First-principles data

r2SCAN+rVV10 run on amorphous HfO2 with 6.7 OH per nm², tetrakis(dimethylamido)hafnium adsorbed on a full inhibitor layer of octylphosphonic acid (bound by OctPO3H2 + OH* → PC8H17O3* + H* + H2O; 5.0 per nm²), 1.19 nm² cell (remark: not checked against measurements; one patch of a glass that a learned potential made; the reference layer relaxed to a lower form) finished: energy of molecular adsorption, with negative values meaning bound = -0.60 eV